Computed values

Within HSE06 on r2SCAN geometries, AlN (P63mc) with Bi on 2.78% of the N sites (1.3×10²¹ cm⁻³) (periodic array of neutral dopants, at the undoped r2SCAN lattice, no spin-orbit coupling) (remark: not checked against measurements) is found to have a doping shift ΔE$_{v}$ of the lowest-energy component of the split VB edge of -0.167 eV, a spectral weight w of the lowest-lying state split from the VB edge of 86 %, an energy of the second-lowest VBM-derived level in the doped crystal relative to the undoped VBM of 1.735 eV and a share of the valence-band-edge spectral weight in the second-lowest split level of 7 %.
Within rev-vdW-DF2 with HSE06 band edges, an interstitial K atom in 1T-HfS$_{2}$ in P$\bar{3}$m1 (with the pure elements as reservoirs) (remark: a lower state may be missing; not converged with the cell's size; not checked against measurements) is found to have a defect formation energy E^f for a mid-gap Fermi level of -0.99 eV and a thermodynamically stable charge state at E$_{F}$ = E$_{VBM}$ + E$_{g}$/2 of 1 e.
Within HSE06, an Ir-for-In substitution in ZB InP (in its lowest form at each charge) (remark: the spin is unsure) is found to have a donor level (+1/0) above E$_{v}$ of 0.67 eV, a ∂(ε(+1/0) − E$_{VBM}$)/∂P of -8 meV/GPa and a pressure coefficient of E$_{C}$ − ε(+1/0) of 97 meV/GPa.
Within PBEsol ΔSCF on r2SCAN+rVV10 geometries, a C atom (bonded to O and 2 C) of intact adsorbed acetylacetone (enol) on bare (0001)-oriented slab of hexagonal La$_{2}$O$_{3}$ (coverage 0.83 per nm²) (remark: not checked against measurements; at best metastable, as a reacted form is lower; a little less sure, as it converged slowly) is found to have a ΔE$_{b}$(C 1s) relative to the C site in an isolated Hacac molecule bonded to O and 2 C (non-H neighbors at 1.25, 1.43 and 1.50 Å) of -1.95 eV.
the gas-phase dissociative ionization NbCl$_{5}$(py) + e⁻ → [NbCl$_{4}$(py)]⁺ + Cl + 2 e⁻ (py: pyridine) was studied in r2SCAN-D4//ωB97X-D3(BJ) (remark: not checked against measurements), where its thermochemical reaction threshold ΔE(0 K) equals 10.04 eV.
An interstitial Co atom in ordered Mg$_{0.25}$Zn$_{0.75}$Se in P$\bar{4}$3m (an ordered alloy, in the growth that favours it most, with chemical potentials relative to the elements of 0 eV for Co) was studied in r2SCAN with HSE06 band edges (remark: a lower state may be missing; not checked against measurements), where its E$_{form}$ at the VBM (q = +2) equals -0.35 eV, its E$_{form}$ at the VBM (q = +1) equals 0.35 eV, its E$_{form}$ at the VBM (q = 0) equals 2.88 eV, its E$_{form}$ at the VBM (q = -1) equals 5.96 eV and its defect formation energy E^f for a mid-gap Fermi level equals 1.67 eV.
SiHMe3 adsorbed on hydroxylated bixbyite Y2O3(111), with 3.1 bridging OH per nm² (coverage 0.52 per nm², intact) was studied in rev-vdW-DF2//r2SCAN+rVV10 (remark: not checked against measurements; at best metastable, as a reacted form is lower in r2SCAN+rVV10), where its adsorption energy (negative if bound) equals -0.53 eV.
thermal ALD of CuAl on Al/Cu-terminated η2-CuAl(001) (axes b < c < a) from Cu(hfac)(vtms), then Al(CH3)3 (doses: 10 Pa for 2 s then 100 Pa for 10 s, with 5 s purges, hfac: hexafluoroacetylacetonate, vtms: vinyltrimethylsilane, SiC5H12) was studied in a mean-field microkinetic model on r2SCAN+rVV10//rev-vdW-DF2 (worse than guessing on published processes) (remark: this model missed its lab check; the precursor already loosens a ligand as it lands; the model has no sink for the precursor's carbon, so any that stays limits growth; saturation is unsure, as dense layers rebuild the surface; no growth of CuAl, with solid Al2O3 favoured; that may be false, as this functional puts deposition too far uphill; the co-reactant alone keeps depositing its own metal), where its net growth per cycle (GPC) of Al at 300 °C equals 0.77 atoms/nm² and its net growth per cycle (GPC) of Cu at 300 °C equals 0.00 atoms/nm².
The etch step CH3F(g) → CH3 (on 1 Mo) + F (on 1 Mo) (CH3F breaking its C-F bond) on clean (001)-oriented β-Mo$_{2}$N slab (1.44 nm² cell) was studied in r2SCAN+rVV10 (remark: not checked against measurements; its electronic state is in doubt; r2SCAN+rVV10's magnetism here may be an artefact; the surface is metastable, as it has a lower form), where its intrinsic activation energy (relative to the adsorbed reactant) equals 0.76 eV, its transition-state energy relative to the separated reactants equals 0.19 eV, its reverse activation energy equals 2.70 eV and its highest overall barrier between any state and a later state on the energy profile equals 0.76 eV.
Within rev-vdW-DF2, the reaction Ir(hfac)(CO)2* → Ir(hfac)(CO)* + CO* on Ir(211) precovered with 5.5 CH3 per nm² (1.82 nm² cell, hfac: hexafluoroacetylacetonate) (remark: the saddle has no imaginary mode on a rigid slab) is found to have a d(Ir–C) at the transition state for the bond being cleaved of 2.22 angstrom, a net adsorbate charge at the transition state from Bader analysis of -0.82 e and a ZPVE correction to the forward barrier height of -0.01 eV.
An Au-for-Hf substitution in ordered Hf$_{0.5}$Zr$_{0.5}$O$_{2}$ in Pc (net spin 1 μB at charge 0 and 0 μB at charge -1) was studied in r2SCAN (remark: such barriers missed their lab check, and real ones can be far lower), where its Marcus activation energy for electron capture by the defect in charge state 0 equals 1.69 eV.
Within r2SCAN ΔSCF on HSE06 geometries, an O atom (bonded to 2 Si at 1.62 Å with an angle of 128°; 2.5 Å from the defect's centre; 3.6 Å into the amorphous SiO2 from the interface) at interstitial H (charge 0; spin moment 1 μB; 1.8 Å into the amorphous SiO2 from the interface) in a stack of SiO$_{2}$ on Si$_{0.5}$Ge$_{0.5}$(001) pseudomorphic to Si (remark: atoms' shifts narrowly missed their lab check; one small model of the interface; the alloy is an ordered stand-in; the mean of any spin-split line) is found to have a ΔBE (O 1s, same atom, with defect minus without) of 0.04 eV.
Within r2SCAN-D4/SMD//B3LYP-D4, the aqueous hydrolysis by water of the Sn-O bond in the tin silicate cluster model SnF$_{3}$-OSi(OH)$_{3}$ (3 further explicit waters, in pure water, hydrolysis) (remark: this method missed its lab check; includes the metal's uptake of water; the metal may hold too few waters; forms with a further bridge, which can be much lower, were left out) is found to have a G$_{rel}$ of the reactant complex (RC) at 25 °C, with the infinitely separated reactants set to zero of -140.9 kJ mol⁻¹, a ΔG‡ (Sn–O cleavage, 25 °C, vs. separated reactants) of -78.0 kJ mol⁻¹ and a product-complex free energy at 25 °C, referenced to the free reactants of -120.7 kJ mol⁻¹.
Sb2Te3 in R-3m (tetradymite structure, in tension along [0001], other stresses relaxed) was studied in rev-vdW-DF2 (remark: the same calculation in r2SCAN+rVV10 missed its lab check), where its ideal tensile strength (first maximum of the true stress) equals 1.26 GPa.
CH$_{3}$OH adsorbed on Rh(111) already carrying 11.9 O adatoms per square nanometre (1.01 nm² cell) was studied in rev-vdW-DF2, where its q$_{ads}$ (Bader) equals 0.15 e, its work-function difference between the surface with and without the adsorbate equals -0.97 eV and its highest unscaled harmonic adsorbate frequency ω$_{max}$ equals 3459 cm^-1.
a reaction intermediate along the gas-phase insertion pathway from WF$_{6}$ and SiHCl to W(SiHClF)F$_{5}$ (singlet, with both the old and the new bonds, off the path) was studied in PBE0-D3(BJ)//ωB97X-D3(BJ) (remark: not checked against measurements), where its H$_{rel}$ (298 K, separated reactants as zero) equals -49.7 kJ mol⁻¹.